Computed values

At the optB88-vdW//rev-vdW-DF2 level, Hdmpd adsorbed on Ru(0001) (Hdmpd: 2,4-dimethyl-1,3-pentadiene) (remark: the same calculation in rev-vdW-DF2 missed its lab check on binding energies) shows a harmonic free energy of adsorption at 10 Pa (200 °C) of -0.91 eV, a harmonic free energy of adsorption at 10 Pa (300 °C) of -0.60 eV and a harmonic free energy of adsorption at 10 Pa (400 °C) of -0.30 eV. At the RPBE//rev-vdW-DF2 level, CHCF_ads on iridium (111) (remark: the same calculation in rev-vdW-DF2 missed its lab check on binding energies) shows a harmonic free energy of adsorption at 10 Pa (200 °C) of -1.63 eV, a harmonic free energy of adsorption at 10 Pa (300 °C) of -1.36 eV and a harmonic free energy of adsorption at 10 Pa (400 °C) of -1.10 eV. At the r2SCAN+rVV10//rev-vdW-DF2 level, SiI3OH/MoSi2(10-11) (hexagonal phase, Si termination) (remark: the same calculation in rev-vdW-DF2 missed its lab check on binding energies) shows a harmonic free energy of adsorption at 10 Pa (200 °C) of 0.59 eV, a harmonic free energy of adsorption at 10 Pa (300 °C) of 0.88 eV and a harmonic free energy of adsorption at 10 Pa (400 °C) of 1.16 eV. At the rev-vdW-DF2 level, SiBr2 adsorbed on Mo(111) (remark: this method missed its lab check on binding energies) shows a harmonic free energy of adsorption at 10 Pa (200 °C) of -2.40 eV, a harmonic free energy of adsorption at 10 Pa (300 °C) of -2.14 eV and a harmonic free energy of adsorption at 10 Pa (400 °C) of -1.89 eV.